First-principles data

When the (023) surface of AlTi2O5 (space group Cmcm) (O-terminated, with 2 O beneath) is calculated with r2SCAN, the O surface-atom displacement along the outward normal, referenced to the slab center is -0.06 angstrom.
We ran r2SCAN+U on the (10-1) surface of SrMgCo2F8 (space group P2/m) (F-terminated, with F and 2 F beneath) and found that its F surface-atom displacement along the outward normal, referenced to the slab center is -0.19 angstrom.
We ran r2SCAN+rVV10 on the (001) surface of KSn2Br5 (space group I4/mcm) (terminated by a half-occupied layer of K, with 2 Br beneath) and found that its K surface-atom displacement along the outward normal, referenced to the slab center is -0.46 angstrom.
When the (100) surface of Ir3Ge7 (space group Im-3m) (terminated by Ir (out of IrGe4), with a half-occupied layer of Ge, 4 Ge (out of IrGe4) and Ir4Ge4 beneath) is calculated with r2SCAN, the Ir surface-atom displacement along the outward normal, referenced to the slab center is -0.45 angstrom.
When the (103) surface of T′-La2PdO4 (terminated by a half-occupied layer of O, with O and La beneath) is calculated with r2SCAN, the O surface-atom displacement along the outward normal, referenced to the slab center is -0.37 angstrom.
We ran r2SCAN+U on the (001) surface of K2NiF4-type K2MnF4 (F-terminated, with K beneath) and found that its F surface-atom displacement along the outward normal, referenced to the slab center is -0.01 angstrom.
We ran r2SCAN on the (0001) surface of MoFe2 Laves phase (space group P63/mmc) (ending in half a plane of Fe over Mo) and found that its Fe surface-atom displacement along the outward normal, referenced to the slab center is -0.08 angstrom.
We ran r2SCAN on the (10-10) surface of Y10Ge3Sb3 (space group P-62m) (GeSb-terminated, with 2 Y beneath) and found that its Ge surface-atom displacement along the outward normal, referenced to the slab center is -0.15 angstrom and its Sb surface-atom displacement along the outward normal, referenced to the slab center is 0.11 angstrom.
When the (11-20) surface of DyCo(CN)6 (space group P6_3/mmc) (terminated by 2 C, with 2 N and DyCoC2N2 beneath) is calculated with r2SCAN, the C surface-atom displacement along the outward normal, referenced to the slab center is -1.10 angstrom.
When the (010) surface of Zn3GeF8 (space group Cm) (ending in Zn3GeF8 over Zn3GeF8) is calculated with r2SCAN, the Ge surface-atom displacement along the outward normal, referenced to the slab center is 0.28 angstrom.
We ran r2SCAN+rVV10 on the (110) surface of Te2SeO7 (space group Pmn21) (ending in O over O and O) and found that its O surface-atom displacement along the outward normal, referenced to the slab center is 0.03 angstrom.
When the (010) surface of CsUO2(SeO3)Cl (space group P2_1/c) (terminated by a half-occupied layer of Cs, with O, Cl, 2 O, USe, O, O, O, O, USe, 2 O, Cl, O, 2 Cs and O beneath) is calculated with r2SCAN, the Cs surface-atom displacement along the outward normal, referenced to the slab center is -0.59 angstrom.